First-principles data

Ir4Sb4Se3S in R3 was studied in hybrid DFT (HSE06) (remark: without LO-TO splitting), where its highest-frequency Γ mode without LO–TO splitting equals 342 cm-1.
Within rVV10, Sb2SSeTe in P21/m is found to have a lowest zone-centre optic mode frequency (negative when imaginary) of 28.56 cm-1.